Calculated properties

DFT (r2SCAN) predicts that the LiBiMg7Sn3O16(110) surface (#1) has an energy of adsorption Ead of H bound to an anion of -2.43 eV.
r2SCAN+U gives the Ba2Sr3V3O13(0001) surface (#176) (on: anion) an energy of adsorption Ead of H bound to an anion of -2.78 eV.
DFT (r2SCAN) gives the (001) surface of CeBiHf10O24 (P1) (on: anion) an energy of adsorption Ead of H bound to an anion of -2.65 eV.
r2SCAN+U predicts that the Ca7LaCr7SiO32(120) surface (#23) (on: anion) has an energy of adsorption Ead of H bound to an anion of -2.88 eV.
DFT (r2SCAN) predicts that the (001) surface of Na2USiO6 (P21/m) (on: anion) has an energy of adsorption Ead of H bound to an anion of -0.22 eV.
r2SCAN+U gives the lambda-MnO2(100) surface (on: anion) an energy of adsorption Ead of H bound to an anion of -2.27 eV.
r2SCAN+U gives the AlTi3O8(201) surface (#59) (on: anion) an energy of adsorption Ead of H bound to an anion of -2.85 eV.
r2SCAN+U predicts that the Cs8Mo3AsO16(10-1) surface (#2) has an energy of adsorption Ead of H bound to an anion of -1.57 eV.
DFT (r2SCAN) predicts that the MoO3(10-10) surface (#173) (on: anion) has an energy of adsorption Ead of H bound to an anion of -0.74 eV.
r2SCAN+U gives the Co6O12H5(001) surface (#2) an energy of adsorption Ead of H bound to an anion of -1.61 eV.
DFT (r2SCAN) predicts that the SrCaPrSbO6(-112) surface (#2) has an energy of adsorption Ead of H bound to an anion of -0.64 eV.
r2SCAN+U gives the cubic HfV2O7(100) surface (#205) (on: anion) an energy of adsorption Ead of H bound to an anion of -0.35 eV.